* LiIrO3 [Pmma], no spin: r2SCAN calculated band gap 0.0 eV